Simulation summary

According to DFT-r2SCAN, Ni2CuAl4 (space group C2/m) has a density of states within about 0.2 eV of the Fermi level of 0.329 states/eV per atom, a shear modulus (Hill average) of 54.02 GPa, a Young's modulus (Hill average) of 140.2 GPa, a Poisson's ratio (Hill average) of 0.298, a longitudinal speed of sound in a polycrystal of 6.074 km/s and a transverse speed of sound in a polycrystal of 3.261 km/s.

At the DFT-PBEsol level, Ni3Cu5 (space group P4mm) (-1% uniaxial strain along [110]) shows a density of states within about 0.2 eV of the Fermi level of 0.919 states/eV per atom, an energy relative to the unstrained cell of 0.694 meV/atom and a uniaxial stress, positive in tension of -2.048 GPa.

According to DFT-PBEsol, Ge2 Hf2 Ta1 V1 (space group Immm) has a density of states within about 0.2 eV of the Fermi level of 0.448 states/eV per atom.

At the optB86b-vdW level, Al5 Rh2 Ta1 (space group I4/mmm) (6 GPa) shows a density of states within about 0.2 eV of the Fermi level of 0.168 states/eV per atom.

According to DFT-r2SCAN, Bi2 Hf6 Sn1 (space group P-62m) has a density of states within about 0.2 eV of the Fermi level of 0.360 states/eV per atom, a shear modulus (Hill average) of 38.43 GPa, a Young's modulus (Hill average) of 103.8 GPa, an elastic constant C11 of 170.5 GPa, an elastic constant C12 of 112.1 GPa and an elastic constant C13 of 81.40 GPa.

At the TM level, Fe1 S4 Ti2 (space group C2/m) (2 GPa) shows a density of states within about 0.2 eV of the Fermi level of 0.529 states/eV per atom.

According to DFT-HSE06, B1 CdTe ((110) biaxial strain, ε∥ = +1.5%, ε⊥ = 0) has a density of states within about 0.2 eV of the Fermi level of 0.333 states/eV per atom, a mean Fermi velocity of 5.033 10⁵ m/s, an energy relative to the unstrained cell of 3.539 meV/atom and a mean in-plane stress, positive in tension of 1.671 GPa.

At the vdW-DF-cx level, Sc4Au3Cu (space group P4/mmm) (-0.75% biaxial strain in the (001) plane) shows a density of states within about 0.2 eV of the Fermi level of 0.744 states/eV per atom.

According to TM, AgSnGe2Te4 (space group P2/m) has a density of states within about 0.2 eV of the Fermi level of 0.448 states/eV per atom.

At the optB88-vdW level, Co2 Ir1 Si5 Ti1 (space group P3m1) (ε_biax = +1% in the (0001) plane) shows a density of states within about 0.2 eV of the Fermi level of 0.543 states/eV per atom, an energy relative to the unstrained cell of 1.919 meV/atom and a mean in-plane stress, positive in tension of 2.024 GPa.

At the r2SCAN+SOC level, C5 Sn4 W1 (space group P3m1) shows a density of states within about 0.2 eV of the Fermi level of 0.212 states/eV per atom.

According to DFT-PBEsol, Ge6 Pd1 Y2 (space group Amm2) (remark: doubtful: the k-mesh, or the interpolation on it, may be too coarse) has a density of states within about 0.2 eV of the Fermi level of 0.267 states/eV per atom.

At the rMS-RPBEl level, Hf1 Se2 Te2 Ti1 (space group P3m1) (1.5 GPa) shows a density of states within about 0.2 eV of the Fermi level of 0.288 states/eV per atom.

At the DFT-r2SCAN level, C2 Mo1 Zr2 (space group P-6m2) (lattice parameters set to Ti2MoC2 values) shows a density of states within about 0.2 eV of the Fermi level of 0.272 states/eV per atom.

According to SCAN+rVV10, C1 Hf1 N4 Nb4 (space group R3m) has a density of states within about 0.2 eV of the Fermi level of 0.382 states/eV per atom.

According to DFT-r2SCAN, hcp Fe (space group P63/mmc) (+3.6% shear strain between [11-20] and [1-100]) has a density of states within about 0.2 eV of the Fermi level of 1.150 states/eV per atom, a mean Fermi velocity of 3.728 10⁵ m/s, an energy relative to the unstrained cell of 8.269 meV/atom and a shear stress of 7.327 GPa.